Calculated properties

1. α-cristobalite SiO₂(101) slab bearing 4.9 single silanols (≡Si-OH) per square nanometer of surface, band of the C-C stretch of CH2 bonded to C and N (2 modes per cell) at the reacting site after the step O-H* + SiMe3(NC4H8) → O-SiMe2(NC4H8)* + CH4, 1.6 nm² cell: rev-vdW-DF2 (remark: the product may have lower forms) mean bond length ⟨r⟩ of the stretching bonds 1.539 Å